DFT results

polar orthorhombic (Pca21) Hf0.5Zr0.5O2 with Sm on 6.25% of the cation sites and compensating vacancies on 1.56% of the O sites (stress-free, one quasi-random Hf15Zr15Sm2O63 cell) was studied in LDA (remark: not checked against measurements), where its mean optical permittivity equals 5.27.

Ni(tmeda) adsorbed on Ni-terminated δ-Ni2Si(100) (axes b < a < c) (tmeda: tetramethylethylenediamine) was studied in rev-vdW-DF2 (remark: this method missed its lab check), where its formation energy (against Ni(s), CH4(g), NH3(g) and H2(g)) equals 3.28 eV.

half-Heusler CuMgSn ((110) top surface, current in that plane and perpendicular to [1-10], single crystal with fully diffuse surfaces) was studied in r²SCAN + a Boltzmann size-effect model (remark: not checked against measurements; its bulk resistivity comes from a calculation that missed its lab check), where its thin-film resistivity at 295 K (5 nm thick) equals 13.8 μΩ cm, its thin-film resistivity at 295 K (10 nm thick) equals 10.2 μΩ cm and its thin-film resistivity at 295 K (20 nm thick) equals 8.12 μΩ cm.

Within r2SCAN, an O atom (bonded to 1 In and 2 Ga at 1.85 to 2.18 Å) in low-density amorphous InGaZnO4 (5.24 g/cm³) (defect-free, quenched sample 5) (remark: such values missed their lab check; a learned potential made the glass; the sign means little, as η is near 1) is found to have a quadrupole coupling C_Q of ¹⁷O of 5.12 MHz and a field-gradient asymmetry η of 0.95.

Within rev-vdW-DF2 with HSE06 band edges, the point defect As_Al in normal spinel Al2MgO4 (with the pure elements as reservoirs) (remark: not checked against measurements) is found to have a formation energy with Fermi level in mid gap of 6.79 eV and a most stable charge with Fermi level in mid gap of 0.00 e.

An O atom (bonded to 3 In and 1 Zn at 1.98 to 2.19 Å) in amorphous In-Ga-Zn-O (In:Ga:Zn = 4:2:3) (defect-free, quenched sample 4) was studied in LAK on r²SCAN geometries (remark: such values missed their lab check; a learned potential made the glass), where its quadrupole coupling C_Q of ¹⁷O equals -2.65 MHz.

Within ωB97M-V//ωB97X-D3(BJ), gas-phase dissociative attachment (e + SbH2(SH) → SH + SbH2⁻) (remark: not checked against measurements) is found to have a thermochemical threshold energy at 0 K of 1.17 eV.

Within LDA, polar orthorhombic (Pca21) Hf0.5Zr0.5O2 with La on 12.5% of the cation sites and Nb on 12.5% of the cation sites (stress-free, one quasi-random Hf12Zr12La4Nb4O64 cell) (remark: linear only in small fields) is found to have a mean static permittivity (at fixed strain) of 28.9, a static permittivity along the long axis a (at fixed strain) of 23.7, a static permittivity along b (at fixed strain) of 29.9 and a static permittivity along the polar axis c (at fixed strain) of 33.0.

Within HSE06-D3(BJ)//r²SCAN+rVV10, the reaction ZrCl2* + F* + HCl(g) → ZrCl3* + HF(g) at a top Zr atom (originally bonded to 6 F) on (100)-oriented β-ZrF4 surface (1.54 nm² cell) (remark: not checked against measurements; a state may be metastable) is found to have a reaction energy of the ligand's uptake of 0.48 eV.

Interstitial He diffusion in baddeleyite-type HfO2 (path: the lowest for long-range travel within one plane, charge 0) was studied in PBEsol (remark: not checked against measurements), where its migration barrier equals 1.67 eV, its migration volume (positive if pressure raises the barrier) equals 4.6 Å³, its slope of the migration barrier with tensile biaxial strain in the (001) plane equals -97 meV/% and its slope of the migration barrier with tensile strain under uniaxial stress along [100] equals -46 meV/%.

Within HSE06 on r²SCAN geometries, interstitial Ru diffusion in CTi (#225) (remark: not checked against measurements; a hybrid on so coarse a k-mesh is unreliable in a metal) is found to have a migration barrier (in all three dimensions) of 1.51 eV.

Within B2GP-PLYP-D3(BJ)//ωB97X-D3(BJ), the vapor-phase elimination of atomic Cl from SiCl2I2 to give SiClI2 (remark: not checked against measurements) is found to have a bond dissociation energy at 0 K of 4.33 eV.